Computed values

Calculations on the gas-phase dissociative ionization e⁻ + MgCp(NEt2) → MgCp + NEt2⁺ (rearranged) + 2 e⁻ with ωB97M-V//ωB97X-D3(BJ) (remark: not checked against measurements) yield a thermochemical threshold energy at 0 K of 8.19 eV. Calculations on the gas-phase dissociative electron attachment e⁻ + Y(NEtMe)2(OH) → Y(NEtMe)2 + OH⁻ with r²SCAN-D4//ωB97X-D3(BJ) (remark: not checked against measurements) yield a thermochemical threshold energy at 0 K of 3.64 eV. Calculations on the gas-phase dissociative electron attachment e⁻ + WCp2H2 → WCpH2⁻ + Cp with CCSD(T)//ωB97X-D3(BJ) (remark: not checked against measurements; some of this molecule's thresholds have a large triples correction) yield a thermochemical threshold energy at 0 K of 4.73 eV. With PBE0-D3(BJ)//ωB97X-D3(BJ), we obtain for the gas-phase ion-pair formation e⁻ + La(NEtMe)2(OH) → La(NEtMe)2⁺ (rearranged) + OH⁻ + e⁻ (remark: not checked against measurements) a thermochemical threshold energy at 0 K of 7.92 eV. With r²SCAN-D4//ωB97X-D3(BJ), we obtain for the gas-phase dissociative electron attachment e⁻ + ScCp2(SH) → ScCp(SH)⁻ + Cp (remark: not checked against measurements; a ground state's spin is unsure) a thermochemical threshold energy at 0 K of 3.61 eV. Calculations on the gas-phase ion-pair formation e⁻ + TiCl3(hfac) → TiCl3⁺ + hfac⁻ + e⁻ (hfac: hexafluoroacetylacetonato) with r²SCAN-D4//ωB97X-D3(BJ) (remark: not checked against measurements) yield a thermochemical threshold energy at 0 K of 8.67 eV. With CCSD(T)//ωB97X-D3(BJ), we obtain for the gas-phase dissociative ionization e⁻ + As(SMe)3 → As(SMe)2 + SMe⁺ (rearranged) + 2 e⁻ (remark: not checked against measurements) a thermochemical threshold energy at 0 K of 10.34 eV. With CCSD(T)//ωB97X-D3(BJ), we obtain for the gas-phase dissociative ionization e⁻ + MnCpF → MnF + Cp⁺ + 2 e⁻ (remark: not checked against measurements) a thermochemical threshold energy at 0 K of 11.78 eV. Calculations on the gas-phase dissociative ionization e⁻ + SeH(NHtBu) → Se(NHtBu)⁺ + H + 2 e⁻ with PBE0-D3(BJ)//ωB97X-D3(BJ) (remark: not checked against measurements) yield a thermochemical threshold energy at 0 K of 10.41 eV. Calculations on the gas-phase ion-pair process e⁻ + Cr(CO)5(PF3) → Cr(CO)5⁺ + PF3⁻ + e⁻ with PBE0-D3(BJ)//ωB97X-D3(BJ) (remark: not checked against measurements; the double hybrid and the other functionals disagree; a ground state's spin is unsure) yield a thermochemical threshold energy at 0 K of 9.98 eV. With PBE0-D3(BJ)//ωB97X-D3(BJ), we obtain for the gas-phase dissociative electron attachment e⁻ + BMe2(OPh) → BMe(OPh)⁻ + CH3 (remark: not checked against measurements) a thermochemical threshold energy at 0 K of 4.05 eV. With B2GP-PLYP-D3(BJ)//ωB97X-D3(BJ), we obtain for the gas-phase dissociative electron attachment e⁻ + Pt(CO)3(CNMe) → Pt(CO)3 + CNMe⁻ (as loosely held pieces) (CNMe: methyl isocyanide) (remark: not checked against measurements) a thermochemical threshold energy at 0 K of 1.17 eV. Calculations on the gas-phase dissociative electron attachment e⁻ + AsH(NEtMe)2 → AsH(NEtMe) + NEtMe⁻ with B2GP-PLYP-D3(BJ)//ωB97X-D3(BJ) (remark: not checked against measurements) yield a thermochemical threshold energy at 0 K of 1.71 eV. Calculations on the gas-phase ion-pair formation e⁻ + GeMe2(tBu) → GeMe(tBu)⁺ + CH3⁻ + e⁻ with CCSD(T)//ωB97X-D3(BJ) (remark: not checked against measurements) yield a thermochemical threshold energy at 0 K of 9.62 eV. With r²SCAN-D4//ωB97X-D3(BJ), we obtain for the gas-phase ion-pair formation e⁻ + TePh2 → TePh⁻ + Ph⁺ + e⁻ (remark: not checked against measurements) a thermochemical threshold energy at 0 K of 8.65 eV. With ωB97M-V//ωB97X-D3(BJ), we obtain for the gas-phase dissociative ionization e⁻ + PdCl2(cod) → PdCl2⁺ + cod + 2 e⁻ (cod: 1,5-cyclooctadiene) (remark: not checked against measurements) a thermochemical threshold energy at 0 K of 13.27 eV. With r²SCAN-D4//ωB97X-D3(BJ), we obtain for the gas-phase dissociative electron attachment e⁻ + ScCp2(SiH3) → ScCp(SiH3) + Cp⁻ (remark: not checked against measurements) a thermochemical threshold energy at 0 K of 2.72 eV. Calculations on the gas-phase dissociative electron attachment e⁻ + GaMe(OtBu) → Ga(OtBu) + CH3⁻ with CCSD(T)//ωB97X-D3(BJ) (remark: not checked against measurements) yield a thermochemical threshold energy at 0 K of 0.81 eV. With ωB97M-V//ωB97X-D3(BJ), we obtain for the gas-phase dissociative ionization e⁻ + Mg(NEtMe)2 → Mg(NEtMe) + NEtMe⁺ (rearranged) + 2 e⁻ (remark: not checked against measurements) a thermochemical threshold energy at 0 K of 8.24 eV. Calculations on dissociative electron capture by gaseous SbCl2(NiPr2) to give SbCl(NiPr2) + Cl⁻ with r²SCAN-D4//ωB97X-D3(BJ) (remark: not checked against measurements) yield a thermochemical threshold energy at 0 K of -0.05 eV. Calculations on the gas-phase ion-pair formation e⁻ + TeCl(NHtBu) → Te(NHtBu)⁺ + Cl⁻ + e⁻ with CCSD(T)//ωB97X-D3(BJ) (remark: not checked against measurements; a ground state's spin is unsure) yield a thermochemical threshold energy at 0 K of 6.63 eV. Calculations on the gas-phase dissociative electron attachment e⁻ + ScEt2(OH) → ScEt2 + OH⁻ with ωB97M-V//ωB97X-D3(BJ) (remark: not checked against measurements) yield a thermochemical threshold energy at 0 K of 3.98 eV. Calculations on the gas-phase electron-impact process NbCl5·py + e⁻ → NbCl5 + py⁺ + 2 e⁻ (py: pyridine) with r²SCAN-D4//ωB97X-D3(BJ) (remark: not checked against measurements) yield a thermochemical threshold energy at 0 K of 9.91 eV. With ωB97M-V//ωB97X-D3(BJ), we obtain for the gas-phase dissociative ionization e⁻ + YEt2(OH) → YEt2 + OH⁺ + 2 e⁻ (remark: not checked against measurements) a thermochemical threshold energy at 0 K of 18.59 eV. Calculations on the gas-phase dissociative ionization e⁻ + Sb(OEt)3 → Sb(OEt)2 + OEt⁺ (rearranged) + 2 e⁻ with CCSD(T)//ωB97X-D3(BJ) (remark: not checked against measurements) yield a thermochemical threshold energy at 0 K of 9.71 eV. With ωB97M-V//ωB97X-D3(BJ), we obtain for the gas-phase dissociative electron attachment e⁻ + Ta(CH2SiMe3)Cl4 → Ta(CH2SiMe3)Cl3⁻ + Cl (remark: not checked against measurements; a ground state's spin is unsure) a thermochemical threshold energy at 0 K of 2.32 eV. With ωB97M-V//ωB97X-D3(BJ), we obtain for the gas-phase dissociative electron attachment e⁻ + WOCl4(thf) → WOCl3(thf)⁻ + Cl (thf: tetrahydrofuran) (remark: not checked against measurements; far from the other functionals; a ground state's spin is unsure) a thermochemical threshold energy at 0 K of 0.75 eV. With r²SCAN-D4//ωB97X-D3(BJ), we obtain for the gas-phase ion-pair formation e⁻ + La(NH2)(OiPr)2 → La(OiPr)2⁺ + NH2⁻ + e⁻ (remark: not checked against measurements) a thermochemical threshold energy at 0 K of 7.77 eV. Calculations on the gas-phase dissociative ionization e⁻ + La(NMe2)2(OH) → La(NMe2)2⁺ + OH + 2 e⁻ with PBE0-D3(BJ)//ωB97X-D3(BJ) (remark: not checked against measurements) yield a thermochemical threshold energy at 0 K of 9.61 eV. With ωB97M-V//ωB97X-D3(BJ), we obtain for the gas-phase dissociative electron attachment e⁻ + TiCl3(hfac) → TiCl2(hfac)⁻ + Cl (hfac: hexafluoroacetylacetonato) (remark: not checked against measurements; spin-contaminated) a thermochemical threshold energy at 0 K of -0.16 eV. With ωB97M-V//ωB97X-D3(BJ), we obtain for gas-phase electron-impact dissociative ionization of Co(CO)2(NO)·THF to Co(CO)2(NO)⁺ + neutral THF, with 2 electrons outgoing (thf: tetrahydrofuran) (remark: not checked against measurements; spin-contaminated) a thermochemical threshold energy at 0 K of 8.02 eV. With CCSD(T)//ωB97X-D3(BJ), we obtain for the gas-phase dissociative electron attachment e⁻ + NbEtF4 → NbF4 + C2H5⁻ (remark: not checked against measurements) a thermochemical threshold energy at 0 K of 2.50 eV.